First-principles data

Task: estimate the HSE06 result for KZn2AsH2 [P21/m].
Answer: calculated band gap 2.72 eV

Task: estimate the r2SCAN+rVV10 result for Na$_3$Ce$_2$AgSe$_6$ [C2/m].
Answer: calculated band gap 0.77 eV

Q: What does HSE06 give for Sr2PaVS6 [P21/c]?
A: The calculated band gap is 1.81 eV.

Q: What does r²SCAN give for Ca4AgBi [C2/c]?
A: The calculated band gap is 0.00 eV.

Task: estimate the HSE06 result for TlLaZnSe$_3$ [Cmcm].
Answer: calculated band gap 2.55 eV

Q: What does r2SCAN+U give for NaBaNpBr$_6$ [P-31c]?
A: The calculated band gap is 2.81 eV.

Task: estimate the r²SCAN result for YbCN$_2$ [Pnma].
Answer: calculated band gap 0.63 eV

Q: What does HSE06 give for Rb$_2$ReBr$_4$F$_2$ [C2/m]?
A: The calculated band gap is 2.76 eV.

Q: What does HSE06 give for NaCuCdSe$_2$ [P2/c]?
A: The calculated band gap is 2.45 eV.

Q: What does GW (G0W0 from r2SCAN) give for Cd$_4$Te$_3$Se [R3m]?
A: The calculated band gap is 1.39 eV.

Task: estimate the r²SCAN result for PdAu$_6$Zn$_2$ [C2/m].
Answer: calculated band gap 0.00 eV

Task: estimate the r²SCAN result for BaCa2AgF8 [P-1].
Answer: calculated band gap 1.27 eV

Task: estimate the HSE06 result for Ba$_3$ZrTi$_2$O$_9$ [P-3m1].
Answer: calculated band gap 3.61 eV

Task: estimate the HSE06 result for Rb$_2$NaIrBr$_6$ [P-3m1].
Answer: calculated band gap 3.05 eV

Task: estimate the HSE06 result for Fr2LuAgBr6 [Fm-3m].
Answer: calculated band gap 4.33 eV

Task: estimate the HSE06 result for Cs$_2$TiSe$_4$ [C2/m].
Answer: calculated band gap 2.50 eV

Task: estimate the HSE06 result for PbZrO3 [Pba2].
Answer: calculated band gap 4.10 eV

Q: What does r²SCAN give for ScIrGe [P-62m]?
A: The calculated band gap is 0.00 eV.

Q: What does HSE06 give for CoAlCl$_6$ [C2]?
A: The calculated band gap is 3.41 eV.

Q: What does r2SCAN+rVV10 give for C$_8$H$_8$O$_4$W [Aea2]?
A: The calculated band gap is 3.40 eV.

Task: estimate the HSE06 result for CsBaPdO3 [C2/m].
Answer: calculated band gap 0.96 eV

Task: estimate the HSE06 result for Rb$_2$VS$_3$ [C2/m].
Answer: calculated band gap 2.02 eV

Q: What does HSE06 give for LiBi$_3$O$_4$Cl$_2$ [Amm2]?
A: The calculated band gap is 3.59 eV.

Q: What does r2SCAN+rVV10 give for TaPd2Se3 [P21/m]?
A: The calculated band gap is 0.00 eV.